CuZn4Al [Fmmm] / r2SCAN meta-GGA / imaginary part of the interband dielectric function at 0.5 eV 87 / imaginary part of the interband dielectric function at 0.75 eV 72 / imaginary part of the interband dielectric function at 1 eV 55 / imaginary part of the interband dielectric function at 1.25 eV 46 / imaginary part of the interband dielectric function at 1.5 eV 38 / imaginary part of the interband dielectric function at 2 eV 35
Ba2Au4InGe3 (barium gold indium germanide) [P-4m2, tetragonal] / r2SCAN meta-GGA / heat of formation -0.56 eV atom⁻¹
Fe2GaSi [Pm-3m] / r2SCAN meta-GGA / mean Bader charge on iron atoms -0.37 e / mean Bader charge on gallium atoms 0.34 e / mean Bader charge on silicon atoms 0.40 e
intermetallic Ba3Sr2Al5Sn [P-6m2, hexagonal] / r2SCAN meta-GGA / smallest aluminum–aluminum separation d_min 2.72 Å / distance between the nearest barium and aluminum atoms 3.47 Å / distance between the nearest barium and tin atoms 3.47 Å / distance between the nearest strontium and aluminum atoms 3.71 Å